{"formula": "YBi2", "sg": "C2/m", "xc": "r2SCAN+rVV10", "density [g/cm3]": 9.55, "energy above the convex hull of competing phases [meV atom⁻¹]": 102, "cohesive energy of the solid [eV/atom]": 3.80, "Fermi-level density of states [per eV per atom]": 0.36}
{"formula": "BiMg2O2(PO4)", "sg": "Cmcm", "xc": "r2SCAN+rVV10", "density [g/cm3]": 5.26, "energy above the convex hull of competing phases [meV atom⁻¹]": -3, "cohesive energy of the solid [eV/atom]": 5.22}